DFT results

r2SCAN+rVV10 gives F2 Ge1 O1 (space group C2/m, no. 12) an abs(C$_Q$) for O of 8.12 MHz and a frequency of the uppermost O NQR line of 2.20 MHz.
DFT (r2SCAN) gives Ca1 Si2 Sr1 Zn2 (space group P$\bar{3}$m1, no. 164) an EFG tensor eigenvalue V$_{zz}$ for Sr of -1.46 ×10²¹ V/m², an asymmetry parameter of the electric field gradient at Sr of 0.00, an abs(C$_Q$) for Sr of 10.8 MHz, a frequency of the uppermost Sr NQR line of 1.79 MHz, an EFG tensor eigenvalue V$_{zz}$ for Ca of -0.17 ×10²¹ V/m² and an asymmetry parameter of the electric field gradient at Ca of 0.00.